Simulation summary

formula & symmetry & case & theory & result \\
\hline
SnZn$_{3}$Se$_{3}$Te & No. 160 & - & GGA-PBEsol & formation energy per atom -0.43 eV per atom \\
2H-vanadium disulfide & - & strained +2.4% in shear between [1-100] and [0001] & r2SCAN+rVV10 & magnetization M 0.32 Bohr magnetons per atom \\